Simulation summary

Formula & Space group & Theory & Remark & net magnetization [μ_B/atom] \\
\hline
MnPt(CN)3 & C2/m & PBEsol & - & 0.0 \\
Nb2C3 & R-3m & r2SCAN & - & 0.0 \\
Re4Os2BeB2 & Pbcn & r2SCAN & - & 0.0 \\
matlockite-type SrClF & P4/nmm & r2SCAN0 & - & 0.0 \\
Na2LuAuCl6 & P2_1/c & r2SCAN & - & 0.0 \\
NdCuPdO4 & C2/c & PBE & 4f moments left out & 0.0 \\
LiY5Sn3 & P63/mcm & PBE & - & 0.0 \\
RhPb3 & I-42m & LDA & - & 0.0 \\
Cs2GeO3 & Cmc2_1 & PBE & - & 0.0 \\
Al3AsP2 & P42/mmc & r2SCAN & - & 0.0 \\
Li2CdAl2Te5 & Cm & HSEsol & - & 0.0 \\
HgBr2 & Pnma & r2SCAN+D4 & - & 0.0 \\
BaHgSn & P6_3mc & r2SCAN+rVV10 & - & 0.0 \\
TlFeS2 & Cc & r2SCAN & - & 0.0 \\
LuSF & R-3m & PBE & - & 0.0 \\
Ti3Mo & Fm-3m & r2SCAN & - & 0.7 \\
KNaO & P4/nmm & HSE06 & - & 0.0 \\
RbMgAs & P-6m2 & r2SCAN+rVV10 & - & 0.0 \\
ScTiO2(AsO4) & Pna2_1 & r2SCAN & - & 0.0 \\
Li6O(CO3)2 & Immm & r2SCAN & - & 0.0 \\
Cu2Mn5O12 & P-1 & r2SCAN+U & - & 0.3 \\
MoO3-II & - & r2SCAN+U & - & 0.0 \\
La3LuO4Br4 & P4mm & HSE06 & - & 0.0 \\
Cs2RbMnCl6 & I4/m & r2SCAN+rVV10 & the magnetic order is undecided & 0.4 \\